Simulation summary

ZnSnO3 in the amorphous state, reaction Sn-O + H2 → Sn-H + H-O of one molecule with one Sn-O bond, at one 2.09 Å bond picked as typical, with the attacked Sn bonded to 6 O, and the leaving O to 2 Sn and 1 Zn at angles of 98° and 108° to the bond, at the transition state; r2SCAN+rVV10 (remark: a learned potential made the glass; other bonds change too; reducing the cations instead may be far more favourable); Bader charge of the attacked Sn 2.48 e; Bader charge of the leaving O -1.27 e; Bader charge of the molecule's attacking H -0.27 e; Bader charge of the transferred H 0.30 e
SnO2 in the amorphous state, reaction Sn-O + H2 → Sn-H + H-O of one molecule with one Sn-O bond, at one 1.93 Å bond picked for a low transition state and for a low product, with the attacked Sn bonded to 5 O, and the leaving O to 2 Sn at an angle of 128° to the bond, at the transition state; r2SCAN+rVV10 (remark: a learned potential made the glass; reducing the cations instead may be far more favourable; the attacked bond doesn't fully break); Bader charge of the attacked Sn 2.51 e; Bader charge of the leaving O -1.19 e; Bader charge of the molecule's attacking H -0.28 e; Bader charge of the transferred H 0.32 e